DFT results

Calculations on the (0001) surface of Sc4RhNi2 (R-3m) (7.2 Å film) with TASK yield a density of states within about 0.2 eV of the Fermi level of 0.550 states/eV per atom.
Calculations on a neutral v_V center in MoV₄Zr (F-43m) (24 atoms per supercell) with vdW-DF3-opt2 yield a density of states within about 0.4 eV of the Fermi level of 1.250 states/eV per atom.
Calculations on Pt₂SiSnZr₂ (R3m) with MACE-MPA-0 (machine-learned potential) yield a bulk modulus of 155 GPa.
Calculations on Al₁₂CoNi₃Ta₈ (R-3m) with r2SCAN yield a density of 9.515 g/cm³, a mean distance to the nearest neighbour of 2.589 Å, a lattice constant a of 10.15 Å, a lattice constant c of 11.78 Å, a mean distance from Ni to its 6 nearest neighbours of 2.453 Å and a mean distance from Co to its 6 nearest neighbours of 2.440 Å.
With HSE06, we obtain for the (010) facet of Bi₂O₂Sr₂Te₃ (C2/m) (8.5 Å slab) a calculated band gap of 1.6 eV.
Calculations on an I_Te center (site 3 of 4) in Hg₃SeTe₂ (P3m1) (1-in-16 replacement) with r2SCAN yield a lattice constant a of 4.577 Å, a lattice constant c of 22.38 Å, a mean distance from the doped site to its 4 nearest neighbours of 3.167 Å and a change in volume per atom of 0.980 %.
Calculations on a Pb_In center (12-fold site) in In₆Rh₅ (Immm) (with 16.7% lead) with MS-PBEl yield a density of states within about 0.4 eV of the Fermi level of 0.468 states/eV per atom.
Calculations on the (110) facet of CN₃Nb₂Ti₂ (P4mm) (4.3 Å slab) with HSE06 yield a work function of 2.7 eV.
Calculations on Sn substituting for Ta in 1T-TaS2 (P-3m1) (1 in 18) with rVV10 yield a substitution energy of 2.4 eV.
With r2SCAN, we obtain for a Hg_Al center (4-fold site) in Al₄C₆Hf₂Nb (R-3m) (1-in-16 replacement) a lattice constant a of 3.298 Å, a lattice constant c of 49.01 Å, a mean distance from the doped site to its 4 nearest neighbours of 2.264 Å and a change in volume per atom of 1.432 %.
Calculations on the (110) facet of Al₅CoCuPt (P4mm) (8.0 Å slab) with HSE12s (remark: doubtful) yield a work function of 4.7 eV.
Calculations on a neutral Nᵢ center in Cr₇Se₈ (C2/m) (30 atoms per supercell) with HSE06 yield a net spin moment of the cell of 6.759 μB and a largest spin moment on one atom of 3.503 μB.
Calculations on Be substituting for Al (site 1 of 2) in D022 TaAl3 (I4/mmm) (3.7% Be) with r2SCAN yield a lattice constant a of 3.818 Å, a lattice constant c of 8.509 Å, a mean distance from the doped site to its 12 nearest neighbours of 2.774 Å and a change in volume per atom of -0.850 %.
With LDA, we obtain for YNi4As2 (P42/mnm) (remark: doubtful: it includes the strain energy of another functional's geometry) a formation energy of -0.7 eV per atom.
Calculations on Ga3AlAs3Sb (R3m) with SevenNet-0 (machine-learned potential) (remark: without LO-TO splitting) yield a highest zone-center phonon of 285 cm⁻¹.
When ThC (Fm-3m) is measured, the formation enthalpy is -29.6 kcal/mol (single crystal, 298 K). Calculations on rock-salt ThC (Fm-3m) with rMS-RPBEl (remark: doubtful: it includes the strain energy of another functional's geometry) yield a formation energy of -0.3 eV per atom.